DFT results

compound & case & functional & remark & result \\
\hline
metal-insulator-metal stack (amorphous Al2O3, TaN(001) electrodes, O excess of 4.8 atoms/nm²) & O atom (bonded to 1 Al at 1.75 Å and 1 Ta at 1.86 Å with an angle of 132°; 3.4 Å from the defect's centre; 2.0 Å into the amorphous Al2O3 from the electrode's outer plane) at an O vacancy (2.0 Å into the amorphous Al2O3 from the electrode's outer plane) in a stack & LAK ΔSCF on r²SCAN geometries & atoms' shifts narrowly missed their lab check; one small model of the interface; the stack has a lower, rebuilt form; a lower structure may be missing; the shift's zero is unsure by a few tenths of an eV & O 1s BE shift (reference: mean peak position in defect-free amorphous Al2O3, 3–5.5 Å from the metal) -1.10 eV \\
amorphous SiO2 with 4.1 OH groups/nm² & C atom (in a molecule with no bond to the surface; bonded to 3 H and O) of intact adsorbed MeOH, adsorbed at an areal density of 0.69/nm² & r²SCAN ΔSCF on r²SCAN+rVV10 geometries & its lab check passed, but had no case like this; one small patch, and a learned potential made the glass; the surface is metastable, as it has a lower form & carbon 1s ionisation energy referred to the adsorbate-free surface's vacuum level after calibration against a single measured line 292.20 eV \\
manganese impurity at the Σ5 (210)[001] symmetric tilt boundary in fcc rhodium & substitutional at Rh site, 6.19 solute atoms/nm² & LDA + Landauer transport & the same calculation in r2SCAN missed its lab check on pure metals' clean boundaries; what a magnetic solute adds depends strongly on the functional; may not be converged & additional specific resistance due to the solute 0.207 fΩ m²; areal resistance 0.524 fΩ m²; R̄ 55.1 %; Landauer conductance per unit area 1.053 ×10¹⁵ S/m² \\
the gas-phase dissociative ionization e⁻ + SeI3 → SeI2 + I⁺ + 2 e⁻ & - & B2GP-PLYP-D3(BJ)//ωB97X-D3(BJ) & not checked against measurements & thermochemical threshold Eth(0 K) 10.66 eV \\